Calculated properties

Task: estimate the r2SCAN meta-GGA result for the Ca-Ag compound Ca₂Ag (No. 140).
Answer: D(E) averaged from about 0.4 eV below to about 0.4 eV above E_F 0.725 states/eV per atom

Task: estimate the HSE06 hybrid DFT result for the (101̄0) face of La-Cu-In compound LaCuIn (No. 189) (6.4 Å thick) (remark: doubtful: it includes the strain energy of another functional's geometry).
Answer: surface energy 1.11 J/m²

Q: What does HISS give for Mo substituting for Fe in Fe2CoPtNi8 (P2/m) (1 in 4)?
A: The D(E) averaged from about 0.4 eV below to about 0.4 eV above E_F is 0.270 states/eV per atom, the degree of spin polarisation around E_F is -6.67 %, the net magnetic moment of the simulation cell (spin only) is 29.39 μ_B and the largest local magnetic moment (spin contribution) is 3.439 μ_B.

Q: What does DFT (PBEsol) give for neutral O at an interstitial site (Oᵢ) in RbTl₃I₄ (rubidium thallium iodide) (No. 65) (calculated in a cell of 32 atoms)?
A: The maximum host-atom displacement Δr_max is 0.919 angstrom.

Task: estimate the PET-OMAD-S (machine-learned potential) result for Ca5Au4Ge (P4/mmm).
Answer: elastic stiffness constant C44 30.61 GPa, ν_VRH 0.300, polycrystalline longitudinal sound velocity 3.317 km/s, transverse acoustic velocity v_T in polycrystalline form 1.773 km/s and θ_D^el 207.9 K

Q: What does DFT-LDA give for a two-dimensional (2D) nanosheet of ordered Sn₀.₈Ge₀.₂Se₂ (No. 12) (2-layer-thick film)?
A: The ionization energy is 5.97 eV.

Q: What does r2SCAN meta-GGA give for the (0001) face of Pd-Ag compound Pd₂Ag₇ (No. 162) (13.9 Å thick)?
A: The electron work function is 4.35 eV.

Task: estimate the r2SCAN meta-GGA result for neutral Mg on the Al site (MgAl) in Ca-Mg-Al compound CaMgAl₄ (No. 216) (calculated in a cell of 48 atoms).
Answer: D(E) averaged from about 0.4 eV below to about 0.4 eV above E_F 0.467 states/eV per atom

Q: What does WC give for the (110) face of Mn-Fe-Ni compound MnFe₃Ni (No. 107) (7.9 Å thick)?
A: The net magnetic moment μ is 1.94 μ_B/atom.

Q: What does HSE06 hybrid DFT give for ordered W₀.₅Mo₀.₅O₃ (No. 6)?
A: The calculated E_gap is 2.75 eV.

Task: estimate the HISS result for In₃Al₂P₄As (No. 44).
Answer: calculated minimum direct band gap 2.408 eV

Q: What does r2SCAN meta-GGA give for a neutral Se vacancy (VSe) (site 3 of 4) in ordered Hg₀.₅Zn₀.₅Se (No. 1) (calculated in a cell of 32 atoms)?
A: The average outward relaxation of the first-neighbor shell around the defect is -0.159 angstrom and the maximum host-atom displacement Δr_max is 0.865 angstrom.